Relaxed structures from a DFT study of Si on As's site at the Al core of the 90° Shockley partial in AlAs (F-43m)

They can include metastable forms and reference structures, such as a clean host or a free molecule. Learned potentials proposed many of the starting structures, and made any amorphous part.

The defect in the dipole's cell (Al288As287Si, charge +3), relaxed in r2SCAN:
576
Lattice="19.6482 -19.728 0.0167 22.0094 19.728 -0.0284 0 0 16.0645" pbc="T T T"
As 20.449 -16.857 0.023
Al 22.737 -16.014 0.033
As 15.685 -13.573 0.017
As 22.633 -13.556 0.018
Al 18.009 -12.746 0.015
Al 24.91 -12.678 0.014
As 10.991 -10.287 0.028
Al 13.329 -9.463 0.007
Al 29.544 -6.2 0.015
Al 8.66 -6.099 0.025
As 29.613 -3.735 0.009
As 8.639 -3.61 0.031
Al 3.851 -2.866 0.027
Al 1.144 0.42 0.032
As 35.482 2.823 0.011
As 7.637 2.932 0.008
Al 37.81 3.694 -0.007
As 16.699 6.141 -0.009
As 30.646 6.108 0.038
As 23.625 6.177 -0.011
Al 19.012 6.975 -0.012
Al 25.961 6.995 0
Al 32.987 6.951 0.007
As 19.056 9.43 -0.002
As 12.161 9.451 -0.013
As 26.01 9.463 -0.001
Al 14.467 10.235 0.021
Al 21.362 10.273 -0.008
Al 28.341 10.289 0.015
As 21.337 12.736 -0.009
As 28.343 12.769 0.001
Al 16.737 13.488 -0.007
Al 23.648 13.565 -0.008
As 23.548 16.027 -0.016
Al 18.907 16.827 -0.02
As 3.501 -0.416 0.106
Al 8.198 0.528 0.089
Al 30.63 3.627 0.095
As 14.443 12.675 0.069
Al 31.934 -3.014 0.227
As 32.49 -0.608 0.744
As 34.794 -0.62 1.75
As 12.279 -3.658 1.926
As 28.844 -0.467 1.93
As 14.985 -0.401 1.851
As 22.005 -0.414 1.946
Al 17.362 0.412 1.92
Al 24.36 0.434 1.912
Al 10.942 0.661 1.894
As 16.992 -16.853 2.021
Al 19.302 -16.02 2.03
As 19.179 -13.564 2.022
As 26.062 -13.499 2.007
Al 14.481 -12.785 2.025
Al 21.483 -12.734 2.024
As 14.48 -10.303 2.02
As 21.453 -10.276 2.011
As 28.332 -10.232 2
Al 16.815 -9.473 2.013
Al 30.652 -9.497 2.005
Al 9.828 -9.428 2.037
Al 23.753 -9.436 2.012
As 30.65 -7.07 2.009
As 16.865 -7.001 2.002
As 23.789 -6.981 1.999
As 9.849 -6.932 2.031
Al 19.2 -6.177 1.998
Al 26.096 -6.165 2
Al 12.203 -6.134 1.982
As 5.09 -3.653 2.036
As 19.332 -3.712 1.986
As 26.195 -3.706 1.988
Al 35.165 -3.05 2.016
Al 14.665 -2.86 1.958
Al 21.671 -2.866 1.981
Al 28.505 -2.925 2.007
Al 39.354 0.426 1.98
As 4.242 2.876 2.017
As 17.702 2.855 1.97
As 24.673 2.882 1.976
As 10.883 3.061 2.02
Al 34.201 3.573 2.022
Al 20.03 3.7 1.976
Al 27.048 3.682 1.993
Al 6.48 3.791 2
Al 13.209 3.79 1.984
As 27.13 6.149 2.003
As 34.149 6.068 2.006
As 13.273 6.22 1.996
As 20.155 6.156 1.992
Al 15.588 6.986 1.999
Al 22.473 7 1.995
Al 29.48 6.951 2.049
Al 8.692 7.069 1.972
As 15.611 9.426 2.022
As 29.513 9.438 2.023
As 22.523 9.462 2
Al 17.911 10.251 2.005
Al 24.845 10.293 2.004
As 17.881 12.704 2.01
As 24.836 12.762 2.001
Al 20.173 13.546 1.999
Al 27.16 13.6 2.008
As 20.065 16.005 1.988
Al 22.354 16.847 1.99
As 22.038 19.303 2.004
Al 32.944 -6.298 2.118
Al 7.423 -2.79 2.056
Al 4.729 0.446 2.064
As 7.186 -0.314 2.181
As 31.762 2.78 2.151
As 32.903 -3.866 2.264
Al 31.079 0.412 2.471
As 11.764 -0.441 3.895
As 18.503 -0.426 3.936
As 38.143 -0.429 3.926
Al 14.051 0.44 3.922
Al 27.693 0.42 3.886
Al 35.758 0.411 3.888
As 20.461 -16.858 4.035
Al 22.751 -16.02 4.046
As 15.683 -13.581 4.028
As 22.633 -13.566 4.032
Al 18.007 -12.752 4.027
Al 24.917 -12.72 4.03
As 10.992 -10.295 4.039
As 17.984 -10.289 4.018
As 24.883 -10.274 4.019
Al 20.302 -9.461 4.017
Al 27.178 -9.462 4.012
Al 13.323 -9.445 4.025
As 13.353 -6.955 4.013
As 20.346 -6.998 4.005
As 27.185 -7.029 4.01
Al 29.504 -6.325 4.017
Al 15.706 -6.161 4.001
Al 22.66 -6.159 4.005
Al 8.689 -6.056 4.043
As 29.496 -3.909 3.999
As 36.303 -3.773 4.045
As 15.812 -3.683 3.985
As 22.785 -3.699 3.991
Al 3.836 -2.87 4.032
Al 11.168 -2.857 3.964
Al 18.19 -2.881 3.987
Al 25.103 -2.867 3.991
As 3.545 -0.41 4.042
As 25.383 -0.413 3.958
Al 1.187 0.422 4.013
Al 20.873 0.423 3.955
As 28.201 2.842 4.023
As 14.308 2.882 3.966
As 21.166 2.872 3.981
As 35.46 2.85 4.01
As 7.533 3.032 4.043
Al 16.617 3.706 3.981
Al 23.511 3.712 3.983
Al 37.805 3.687 3.993
Al 9.78 3.911 4.04
As 16.712 6.154 4.005
As 23.63 6.173 3.998
As 9.83 6.322 3.99
Al 32.989 6.941 4.021
Al 12.145 7.046 3.999
Al 19.023 6.981 4
Al 25.967 6.996 4.007
As 19.058 9.433 4.009
As 12.153 9.473 4.009
As 26.019 9.469 4.01
Al 14.471 10.219 4.037
Al 21.364 10.274 4.008
Al 28.352 10.303 4.023
As 21.335 12.734 4.006
As 28.365 12.793 4.014
Al 16.737 13.5 4.026
Al 23.644 13.562 4.006
As 23.538 16.023 3.998
Al 18.903 16.847 3.986
As 8.715 -3.532 4.056
Al 30.617 3.621 4.148
As 30.642 6.102 4.081
As 14.46 12.65 4.084
Al 31.709 -3.039 4.265
Al 8.046 0.65 4.343
As 31.187 -0.622 4.799
Al 10.348 0.71 5.496
As 28.871 -0.612 5.769
As 34.822 -0.485 5.928
Al 39.335 0.414 5.942
Al 13.226 3.792 5.937
As 16.972 -16.864 6.03
Al 19.289 -16.033 6.04
As 19.17 -13.575 6.038
Al 14.517 -12.748 6.038
Al 21.476 -12.744 6.039
As 14.499 -10.278 6.028
As 21.445 -10.286 6.028
As 28.33 -10.227 6.028
Al 16.83 -9.46 6.024
Al 30.649 -9.483 6.039
Al 9.83 -9.434 6.048
Al 23.745 -9.447 6.023
As 16.873 -6.991 6.005
As 23.776 -6.995 6.016
As 30.649 -7.05 6.046
As 9.848 -6.936 6.048
Al 19.207 -6.172 6.009
Al 26.082 -6.194 6.017
Al 12.195 -6.117 6.034
As 5.032 -3.707 6.039
As 19.339 -3.707 5.991
As 26.157 -3.745 6.009
As 12.256 -3.614 6.046
Al 28.47 -3.031 5.996
Al 14.673 -2.903 6.022
Al 21.676 -2.863 5.998
Al 35.142 -2.947 6.035
As 15.084 -0.445 5.954
As 21.98 -0.41 5.977
Al 17.463 0.415 5.975
Al 24.319 0.446 5.977
As 17.719 2.864 5.994
As 24.651 2.891 6
As 10.948 3.027 5.976
Al 20.05 3.704 5.996
Al 27.015 3.703 6.007
As 34.198 6.147 6.028
As 13.285 6.218 5.995
As 20.16 6.159 6.008
As 27.12 6.165 6.022
Al 15.596 6.995 6.011
Al 22.479 6.993 6.008
Al 8.684 7.072 6.009
As 15.614 9.432 6.044
As 22.519 9.453 6.015
As 29.508 9.452 6.038
Al 17.918 10.246 6.018
Al 24.839 10.275 6.018
As 17.893 12.692 6.023
As 24.814 12.738 6.015
Al 20.177 13.555 6.012
Al 27.134 13.56 6.018
As 20.065 16.017 5.998
Al 22.357 16.855 6.004
As 22.054 19.314 5.984
As 26.053 -13.5 6.059
Al 32.953 -6.291 6.104
Al 7.344 -2.846 6.051
Al 4.536 0.422 6.116
As 4.214 2.874 6.055
Al 34.28 3.684 6.053
Al 6.458 3.787 6.067
Al 29.467 6.972 6.064
As 32.921 -3.854 6.192
As 6.836 -0.429 6.183
As 31.943 2.829 6.172
Al 32.604 0.453 6.486
As 10.489 -0.354 7.812
As 25.531 -0.406 7.93
Al 27.926 0.426 7.901
Al 35.985 0.391 7.888
As 15.687 -13.577 8.048
Al 18.011 -12.748 8.047
Al 24.904 -12.679 8.048
As 17.984 -10.284 8.036
As 24.894 -10.234 8.036
Al 13.328 -9.464 8.038
Al 20.303 -9.457 8.035
Al 27.194 -9.414 8.03
As 13.373 -6.984 8.019
As 20.345 -6.992 8.022
As 27.228 -6.969 8.029
Al 15.723 -6.189 8.02
Al 22.662 -6.155 8.023
Al 29.544 -6.199 8.047
As 36.298 -3.796 8.023
As 15.857 -3.719 8.004
As 22.791 -3.69 8.009
As 29.613 -3.735 8.041
Al 18.22 -2.891 8.005
Al 25.113 -2.853 8.01
Al 10.89 -2.831 7.989
As 18.55 -0.437 7.987
As 38.299 -0.437 7.985
Al 20.884 0.426 7.99
Al 14.428 0.647 7.968
As 35.483 2.821 8.044
As 7.619 2.891 8.04
As 21.173 2.875 8.007
As 28.227 2.863 7.995
As 14.303 3.023 7.998
Al 23.512 3.719 8.011
Al 37.811 3.691 8.025
Al 9.827 3.848 7.97
Al 16.662 3.751 8.007
As 16.725 6.186 8.022
As 23.625 6.175 8.021
As 9.838 6.269 8.004
Al 32.987 6.949 8.039
Al 12.15 7.015 8.007
Al 19.039 6.996 8.019
Al 25.96 6.989 8.032
As 12.158 9.443 8.019
As 19.063 9.446 8.03
As 26.003 9.454 8.031
Al 21.369 10.279 8.024
Al 28.333 10.273 8.047
As 21.335 12.739 8.023
As 28.319 12.747 8.034
Al 16.736 13.486 8.025
Al 23.645 13.563 8.024
As 23.537 16.023 8.017
Al 18.908 16.827 8.012
As 20.439 -16.861 8.056
Al 22.725 -16.016 8.068
As 22.628 -13.558 8.052
As 10.99 -10.288 8.06
Al 8.632 -6.138 8.057
As 8.561 -3.661 8.066
Al 3.836 -2.871 8.059
As 3.484 -0.42 8.139
Al 1.133 0.416 8.065
Al 8.025 0.439 8.125
Al 30.629 3.626 8.128
As 30.645 6.108 8.07
Al 14.464 10.232 8.053
As 14.442 12.673 8.101
Al 31.934 -3.015 8.259
As 32.492 -0.609 8.777
As 34.795 -0.621 9.782
As 12.254 -3.631 9.932
Al 10.997 0.675 9.908
As 26.056 -13.509 10.037
As 14.483 -10.307 10.047
As 21.452 -10.277 10.044
As 28.329 -10.231 10.03
Al 16.818 -9.476 10.045
Al 30.65 -9.499 10.036
Al 23.752 -9.435 10.045
As 30.649 -7.071 10.04
As 16.868 -7.003 10.036
As 23.789 -6.979 10.032
Al 19.203 -6.177 10.031
Al 26.095 -6.163 10.033
Al 12.194 -6.128 10.002
As 19.338 -3.71 10.022
As 26.194 -3.704 10.021
Al 35.166 -3.051 10.049
Al 14.67 -2.899 9.98
Al 21.676 -2.863 10.016
Al 28.505 -2.924 10.039
As 28.842 -0.466 9.962
As 15.101 -0.438 9.99
As 22 -0.41 9.992
Al 17.472 0.419 9.995
Al 24.357 0.435 9.95
Al 39.357 0.425 10.017
As 17.724 2.868 10.014
As 24.672 2.882 10.012
As 10.897 3.059 10.024
Al 20.051 3.708 10.016
Al 27.047 3.681 10.027
Al 6.471 3.777 10.023
As 27.129 6.148 10.037
As 34.149 6.067 10.038
As 13.277 6.222 10.026
As 20.163 6.162 10.027
Al 15.594 6.992 10.038
Al 22.48 7.002 10.03
Al 8.682 7.07 10.001
As 22.523 9.462 10.034
Al 17.913 10.254 10.04
Al 24.844 10.289 10.038
As 17.881 12.706 10.044
As 24.827 12.756 10.035
Al 20.173 13.547 10.034
Al 27.149 13.587 10.044
As 20.064 16.006 10.023
Al 22.353 16.847 10.026
As 22.042 19.303 10.048
As 16.991 -16.855 10.056
Al 19.3 -16.021 10.066
As 19.178 -13.565 10.057
Al 14.482 -12.789 10.056
Al 21.482 -12.736 10.058
Al 9.827 -9.433 10.071
As 9.843 -6.935 10.063
As 5.064 -3.669 10.071
Al 7.386 -2.804 10.107
Al 4.689 0.435 10.116
As 4.229 2.87 10.051
Al 34.201 3.571 10.054
Al 13.22 3.796 10.057
Al 29.48 6.949 10.082
As 15.611 9.43 10.055
As 29.511 9.436 10.056
Al 32.944 -6.3 10.151
As 31.761 2.78 10.184
As 32.903 -3.867 10.296
As 7.107 -0.338 10.252
Al 31.078 0.412 10.502
As 11.79 -0.452 11.87
Al 27.692 0.42 11.92
Al 35.758 0.411 11.921
As 24.883 -10.274 12.05
Al 20.302 -9.461 12.05
Al 27.178 -9.462 12.044
Al 13.323 -9.448 12.048
As 13.355 -6.96 12.026
As 20.346 -6.998 12.038
As 27.185 -7.029 12.041
Al 29.504 -6.326 12.048
Al 15.706 -6.163 12.034
Al 22.66 -6.158 12.038
As 29.496 -3.909 12.031
As 15.813 -3.684 12.016
As 22.785 -3.698 12.026
Al 11.172 -2.866 12.005
Al 18.19 -2.882 12.021
Al 25.103 -2.867 12.025
As 18.502 -0.426 12.038
As 25.383 -0.413 11.994
As 38.143 -0.429 11.962
Al 14.061 0.444 12.015
Al 20.873 0.423 12.013
As 14.31 2.886 12.022
As 21.166 2.873 12.026
As 35.46 2.85 12.043
Al 16.619 3.708 12.026
Al 23.511 3.712 12.022
Al 37.804 3.687 12.027
As 16.713 6.156 12.04
As 23.63 6.173 12.035
As 9.831 6.322 12.01
Al 12.146 7.048 12.032
Al 19.024 6.982 12.035
Al 25.967 6.997 12.042
As 19.059 9.434 12.043
As 12.153 9.474 12.04
As 26.019 9.469 12.044
Al 21.364 10.274 12.042
As 21.336 12.734 12.041
As 28.366 12.794 12.047
Al 23.644 13.562 12.042
As 23.538 16.023 12.035
Al 18.903 16.847 12.021
As 20.462 -16.859 12.072
Al 22.752 -16.021 12.083
As 15.682 -13.581 12.061
As 22.633 -13.567 12.067
Al 18.006 -12.752 12.061
Al 24.917 -12.721 12.06
As 10.992 -10.296 12.072
As 17.983 -10.289 12.052
Al 8.69 -6.055 12.078
As 36.303 -3.773 12.079
As 8.717 -3.53 12.087
Al 3.836 -2.87 12.077
As 3.548 -0.41 12.112
Al 1.189 0.422 12.063
As 28.2 2.841 12.057
As 7.54 3.022 12.061
Al 9.78 3.91 12.06
As 30.641 6.102 12.115
Al 32.989 6.94 12.054
Al 14.472 10.22 12.072
Al 28.352 10.304 12.057
As 14.46 12.65 12.117
Al 16.737 13.5 12.061
Al 30.617 3.62 12.181
Al 31.709 -3.039 12.297
Al 8.078 0.644 12.365
As 31.187 -0.622 12.83
Al 10.389 0.688 13.531
As 28.872 -0.613 13.8
As 16.87 -6.989 14.04
As 23.776 -6.996 14.048
Al 19.204 -6.172 14.042
As 19.333 -3.709 14.027
As 26.158 -3.747 14.042
Al 28.47 -3.032 14.028
Al 14.667 -2.874 14.042
Al 21.671 -2.866 14.033
As 34.821 -0.484 13.96
As 21.983 -0.413 14.024
Al 24.32 0.445 14.016
Al 39.333 0.415 13.978
As 17.698 2.855 14.039
As 24.652 2.89 14.037
As 10.94 3.038 13.986
Al 20.03 3.698 14.037
Al 27.015 3.704 14.042
Al 13.219 3.796 14.011
As 13.285 6.224 14.025
As 20.152 6.154 14.044
Al 22.474 6.993 14.043
Al 8.694 7.07 14.038
As 22.52 9.453 14.049
As 24.824 12.745 14.049
Al 20.178 13.554 14.047
As 20.066 16.017 14.032
Al 22.358 16.855 14.041
As 22.05 19.314 14.025
As 16.973 -16.862 14.065
Al 19.291 -16.031 14.075
As 19.17 -13.573 14.071
As 26.06 -13.496 14.086
Al 14.516 -12.746 14.07
Al 21.477 -12.744 14.072
As 14.497 -10.275 14.057
As 21.445 -10.285 14.06
As 28.333 -10.228 14.058
Al 16.827 -9.457 14.056
Al 30.65 -9.481 14.071
Al 9.829 -9.432 14.082
Al 23.746 -9.448 14.055
As 30.649 -7.048 14.077
As 9.853 -6.935 14.079
Al 32.953 -6.29 14.136
Al 26.082 -6.195 14.05
Al 12.206 -6.135 14.053
As 5.06 -3.689 14.075
As 12.282 -3.656 14.056
Al 35.142 -2.946 14.067
Al 7.381 -2.826 14.102
As 14.976 -0.413 14.089
Al 17.362 0.413 14.056
As 4.232 2.876 14.088
Al 34.279 3.684 14.086
Al 6.474 3.793 14.086
As 34.198 6.147 14.061
As 27.12 6.166 14.056
Al 15.593 6.992 14.051
Al 29.467 6.974 14.098
As 15.616 9.43 14.077
As 29.508 9.454 14.071
Al 17.918 10.244 14.053
Al 24.842 10.28 14.052
As 17.893 12.692 14.056
Al 27.146 13.574 14.054
As 32.92 -3.853 14.224
Al 4.589 0.428 14.169
As 31.942 2.829 14.204
As 6.922 -0.4 14.265
Al 32.603 0.453 14.517
Si 10.99 -0.32 15.772
Al 27.93 0.425 15.933
Al 35.982 0.392 15.92
As 15.841 -3.71 16.037
As 22.79 -3.693 16.042
Al 18.201 -2.891 16.038
Al 25.113 -2.855 16.042
Al 11.009 -2.779 16.022
As 18.522 -0.44 16.022
As 25.538 -0.409 15.962
As 38.293 -0.437 16.017
Al 20.859 0.423 16.023
Al 13.655 0.495 15.989
As 14.236 2.897 16.03
As 21.166 2.872 16.039
As 28.23 2.862 16.028
Al 16.573 3.689 16.041
Al 23.506 3.719 16.044
Al 9.855 3.859 16.009
As 9.85 6.279 16.036
Al 12.159 7.025 16.04
As 17.982 -10.282 16.068
As 24.896 -10.234 16.067
Al 20.302 -9.457 16.067
Al 27.198 -9.418 16.062
As 13.374 -6.988 16.053
As 20.344 -6.993 16.054
As 27.23 -6.971 16.061
Al 15.719 -6.176 16.053
Al 22.66 -6.158 16.055
As 36.297 -3.795 16.055
